[GGA-PBEsol] full-Heusler AlFe2Ta (space group Fm-3m, No. 225): calculated smallest direct gap = 0.287 eV
[GGA-PBE] AlCo8Ta3 (space group R3m, No. 160), P = 10 GPa: volume = 12.0 Å³/atom